formula, symmetry, method, remark, formation energy per atom [eV/atom]
Sr2ZnPAs, P21/m, r2SCAN, -, -1.08
Zr3Hf3GeSi2, P-62m, PBEsol, -, -0.76
GaAl₃As₂Sb₂, "Pm, No. 6", PET-OMAD-S+D3(BJ) (machine-learned potential), -, -0.18
Ga₂AlP₃, "F222, No. 22", OFR2, doubtful: it includes the strain energy of another functional's geometry, -0.01